Compound; System; Functional; Remark; Average bond distance in metal layer 1 counting inward from the surface (mean of top and bottom) [Å]; Average bond distance in metal layer 2 counting inward from the surface (mean of top and bottom) [Å]; Average bond distance in metal layer 3 counting inward from the surface (mean of top and bottom) [Å]
a free-standing (100) film of 6 cation layers cut from monoclinic (P21/c) Hf0.5Zr0.5O2; Hf and Zr in alternate planes, with 3 H2O taken up on each face per 27 Å² cell; r2SCAN+rVV10; not checked against measurements; 2.138; 2.136; 2.135